Computed values

monoclinic indium germanate was studied in r2SCAN, where its enthalpy of formation equals -1.82 eV/atom. Within r2SCAN, a (100)-oriented surface of perovskite strontium ferrate(IV) (remark: on the FeO2 side of (100), N next to Fe, H to Fe and O) is found to have an energy barrier for NH$_3$ dissociation from the molecularly adsorbed state (r²SCAN) of 0.61 eV and an energy of the NH$_3$ dissociation transition state with the r2SCAN functional of -0.322 eV. Within r2SCAN+U, Al$_4$V$_2$O$_9$ [P$\bar{3}$c1] is found to have a cell volume per atom of 9.1 A^3/atom. Within r2SCAN, ScFe$_{48}$Sn$_{15}$ [Fmm2] is found to have a net spin moment of 1.98 Bohr magnetons per atom. Within r2SCAN+rVV10, the (0001) surface of Li2Si [R-3m] is found to have a work function Φ of 2.24 eV. In the lab, BiOCl (P4/nmm) shows a density of 7.72 g/cm³ (bismoclite). Within r2SCAN+rVV10, tetragonal bismuth chloride oxide is found to have a calculated density of 7.76 g/cm^3, an E$_{hull}$ (compound itself excluded from the hull) of -119 meV atom⁻¹ and an atomization energy per atom of 3.74 eV/atom. A (221)-oriented surface of Ag$_4$SiO$_4$ (silver orthosilicate) [P4$_2$/n] was studied in r2SCAN, where its surface energy equals 0.63 J m⁻². Tl$_2$PdBr$_4$(201) surface [P4/mmm] was studied in r2SCAN+rVV10, where its surface energy equals 0.23 J m⁻². Within r2SCANh, Zn$_2$GeSiP$_4$ [I$\bar{4}$] is found to have a theoretical minimum direct band gap of 2.11 eV, a theoretical band gap including spin-orbit coupling of 1.90 eV, a calculated density of 3.81 g/cm^3 and an E$_{hull}$ (compound itself excluded from the hull) of 0 meV atom⁻¹. The (10-1) surface of Ag4In3Al(SeO4)8 [C2/m] was studied in r2SCAN, where its surface energy equals 0.40 J m⁻². ScMg$_2$Rh$_3$ [P$\bar{3}$m1] was studied in r2SCAN, where its net spin moment equals 0.00 Bohr magnetons per atom. A zinc-for-bismuth substitution in Bi$_2$Ge$_3$O$_9$ [P6$_3$/m] was studied in the study of a defect (r2SCAN, against HSE06's band edges, with one trapped carrier's self-interaction removed), where its E$_{form}$ (mid-gap Fermi level, growth conditions favoring the defect) equals 1.64 eV and its E$_{form}$ (lowest-energy defect site, midgap E$_F$, growth conditions favouring the defect) equals 1.64 eV.